According to PBE0-D3(BJ)//ωB97X-D3(BJ), the reactant complex of the gas-phase abstraction Ru(EtCp)(dmpd) + F → Ru(cyclo[C(CH2CH2)CHCHCHCH])(dmpd) + HF (doublet; dmpd: 2,4-dimethylpentadienyl) (remark: not checked against measurements) has an enthalpy relative to the separated reactants at 298 K of -231.7 kJ/mol.

According to r2SCAN (VASP), As on Ag's site at the coherent twin boundary on (111) in Ag (metallic silver) (space group Fm-3m, #225) (remark: this method missed its lab check) has a Δγ per 1% of sites (dilute random solution estimate) of -1.2 mJ/m².

According to LDA, a 6-layer WSe2 polytype stacked AbA CaC BcB CaC AbA BcB (anion sites in capitals, lettered from the bottom) (site order: bottom to top, uppercase = anion) (remark: not checked against measurements; the LDA lacks long-range dispersion) has an interlayer binding energy per interface of 12.44 meV/Å².

According to r2SCAN+rVV10//rev-vdW-DF2, Si2Cl6* → 2 SiCl3* over Si-terminated CoSi2(111) bearing 1.8 PF3 per nm² (periodic surface cell of 1.12 square nanometres) (remark: the same calculation in rev-vdW-DF2 missed its lab check on clean surfaces' barriers; a lower path, on which other bonds change too, may exist; only an estimate, as no saddle converged; the clean surface's value is doubtful) has a change in transition-state energy from the clean surface, with both energies relative to the gas of 0.41 eV.

According to r2SCAN+rVV10, an Al monomer on Os(0001) has a nearest-neighbor Os distance at the lowest-energy site of 2.49 angstrom, an elevation above the unadsorbed surface's outermost atom at the energetically lowest site of 1.87 angstrom, a net atomic charge from Bader analysis at the most stable site of 1.35 e, a magnitude of the adatom's Hirshfeld magnetic moment (spin only) at the lowest-energy site of 0.00 μ_B and an energy in the hcp hollow less that in the fcc hollow of -0.208 eV.

At the r2SCAN level, a Ga atom (bonded to 4 O; to 5 O without the defect; 3.80 Å from the defect) at an O vacancy holding one H (charge +1; as H on metal; the missing O was bonded to 1 In and 2 Ga; nearest metals Ga at 1.8 Å, In at 2.3 Å, Ga at 3.0 Å, Ga at 3.6 Å and Ga at 3.7 Å) in non-crystalline In-Ga oxide of metal composition In:Ga = 1:5 (remark: such values missed their lab check; a learned potential made the glass; includes a lasting rearrangement of the glass) shows a ⁷¹Ga quadrupolar coupling constant C_Q of -15.1 MHz and an asymmetry parameter of the nuclear quadrupole interaction of 0.62.

According to LAK on r2SCAN geometries, a Zn atom (bonded to 4 O; to 5 O without the defect; 3.57 Å from the defect) at an O vacancy with one H 2.6 Å away (charge -1; as H on metal; the missing O was bonded to 2 In and 1 Zn; the metals nearest to the vacant site are Zn at 1.7 Å, In at 1.7 Å, In at 1.9 Å, In at 3.2 Å and Zn at 3.7 Å) in non-crystalline In-Zn oxide of metal composition In:Zn = 1:2 (remark: such values missed their lab check; a learned potential made the glass; metals trap two of the electrons, and in HSE06 such forms are almost never as stable as charge +1) has a C_Q(⁶⁷Zn) of -17.0 MHz.

According to PBE0-D3(BJ)//ωB97X-D3(BJ), the reactant complex of the gas-phase protolysis SiCl(CH3)(OH)2 + H2O → SiCl(OH)3 + CH4 (singlet) (remark: not checked against measurements) has an enthalpy relative to the separated reactants at 298 K of -28.6 kJ/mol.

At the r2SCAN level, an O atom (bonded to 3 Zn; 3.46 Å from the defect) at an O vacancy (charge +2; the missing O was bonded to 1 Ga and 3 Zn; nearest metals Zn at 2.3 Å, Zn at 2.8 Å, Zn at 3.3 Å, Zn at 3.3 Å and Zn at 3.6 Å) in amorphous Ga-Zn oxide (Ga:Zn = 1:2) (remark: such values missed their lab check; a learned potential made the glass; includes a lasting rearrangement of the glass) shows a ¹⁷O QCC (C_Q) of 5.06 MHz and an asymmetry parameter of the nuclear quadrupole interaction of 0.58.

According to PBEsol on HSE06 geometries, Sr on Hf's site next to Sr on Hf's site in HfO2 (space group Pca21) (charge 0, spin 1, about C1 symmetry, nucleus: Sr with 8 O at 2.32 to 3.02 Å, part of the defect, 2.32 Å from the atom with the most spin) (remark: the electron may be partly the host's own; the isotropic part lacks core polarization) has a ⁸⁷Sr Fermi contact constant a of -7.80 MHz and a ⁸⁷Sr anisotropic hyperfine coupling b (A∥ = a + 2b) of -3.49 MHz.

At the BEEF-vdW + harmonic transition-state theory on rescaled rev-vdW-DF2 geometries and vibrations level, outward diffusion of F at the Si/Ti-terminated C54-TiSi2(131) surface (axes a < b < c, the most weakly bound atom of an adsorbed layer of 5.4 F atoms/nm² (4 per cell), with the others left on the surface, from its most stable site up to 2.15 Å deep to that on the surface) (remark: not checked against measurements; the saddle leads to a state with a displaced host atom) shows a base-10 logarithm of the rate constant in s⁻¹ at 200 °C of 11.9, a base-10 logarithm of the rate constant in s⁻¹ at 300 °C of 12.1 and a base-10 logarithm of the rate constant in s⁻¹ at 400 °C of 12.2.

At the r2SCAN+rVV10 on rev-vdW-DF2 geometries level, an ordered monolayer of the carboxylic acid C19H38O2 (R-COOH → RCOO* + H*, R = octadecyl, H* on a surface anion) on bare β-Ga2O3(010) (4.37 molecules per nm², 3 per cell) (remark: not checked against measurements; the uncoated surface has a lower, rebuilt form) shows a reaction energy per molecule relative to the uncoated surface and gas-phase molecules (negative = favorable) of -4.05 eV.